Calculated properties

Calculations on ZnBeSe2 (space group Pmc21) with r2SCAN+rVV10 yield a magnetic moment of 0.00 μB per atom.

Calculations on TiAs2O5 (space group P21/c) with HSE06 yield a magnetic moment of 0.00 μB per atom.

With r2SCAN, we obtain for Cu7Se4 (space group P-43m) a magnetic moment of 0.00 μB per atom.

Calculations on tetragonal MgCdSn₂As₄ (space group I4̄, no. 82) with r2SCAN+rVV10 yield a magnetic moment of 0.00 μB per atom.

With r2SCAN, we obtain for cubic Ti₃WN₄ (space group I4̄3m, no. 217) a magnetic moment of 0.00 μB per atom.

Calculations on NiGeAs (space group Pmn21) with r2SCAN yield a magnetic moment of 0.00 μB per atom.

With r2SCAN, we obtain for PtCuAs4 (space group P21/c) a magnetic moment of 0.00 μB per atom.

With r2SCAN, we obtain for MgScReN4 (space group P4122) a magnetic moment of 0.00 μB per atom.

With r2SCAN, we obtain for rhombohedral Ti₂MoTe₂S₄ (space group R3̄m, no. 166) a magnetic moment of 0.00 μB per atom.

Calculations on hexagonal Zn₄In₂O₇ (space group P6₃/mmc, no. 194) with r2SCAN yield a magnetic moment of 0.00 μB per atom.

With BEEF-vdW, we obtain for cubic ZrNi₄Cd (space group F4̄3m, no. 216) a magnetic moment of 0.00 μB per atom.

Calculations on cubic FeSi (space group Pm3̄m, no. 221) with r2SCAN yield a magnetic moment of 0.00 μB per atom. In the lab, FeSi (phase not stated) shows a saturation moment per atom of 0.1 μB (5 K, disordered alloy, per Fe atom, magnetisation measurements).

Calculations on Mo5P6 (space group Pm) with r2SCAN yield a magnetic moment of 0.00 μB per atom.

With r2SCAN+rVV10, we obtain for monoclinic AgCuMgSiTe₃Se (space group Pc, no. 7) a magnetic moment of 0.00 μB per atom.

With r2SCAN, we obtain for cubic Mn₇Ni₅Al₄ (space group P4̄3m, no. 215) a magnetic moment of 0.39 μB per atom.

With r2SCAN, we obtain for CaZr2ON2 (space group P4/nmm) a magnetic moment of 0.00 μB per atom.